Calculated properties

compound; space group; theory; K_0 [GPa]
CoFe2Mn; I4/mmm; MEAM (force field); 183
InCuZr6; Pm-3; HSE12; 94
AlAuSeS; Pma2; rVV10; 27
Ti2VBi; P4/mmm; DFT (PBEsol); 127
MgZn2S2Se; I-4m2; DFT (PBEsol); 67
NbZrSi2Sb2; P4mm; DFT (PBEsol); 131
Ca4GeSe5; I4; DFT (PBEsol); 51
HfSi7; Fm-3m; DFT (PBEsol); 113
Y2S2Se; Immm; r2SCAN meta-GGA; 55
Mo2WNbSe8; Pmm2; rVV10; 50
Ag2BaGeSSe3; P1; PET-OMat-S (machine-learned potential); 31
TaZr2MoP4; Pmm2; PET-OMat-S (machine-learned potential); 153
cubic rubidium calcium chloride; -; AFQMC; 29
PdPtAg2; P4/mmm; DFT (PBEsol); 174
LaTeF; P4/nmm; PET-OMAD-S (machine-learned potential); 54
ZnAlPO; Pca21; MACE-MPA-0 (machine-learned potential); 104
HfTiZnGa; I-4m2; DFT (PBEsol); 125
Ti2BaSrN4; P4mm; DFT (PBEsol); 121
V3Hf3C2N4; P3m1; MACE-MPA-0 (machine-learned potential); 250
Mn2SrBa2O8; R-3m; HISS; 84
Ni2PtPdGeSi; P4mm; DFT (PBEsol); 210
CuIr2Ta; I4/mmm; HSE06 hybrid DFT; 286
Hf2TiO6; P-31m; WC; 221
InAl2Ag3Zr6; Cmmm; DFT (PBEsol); 113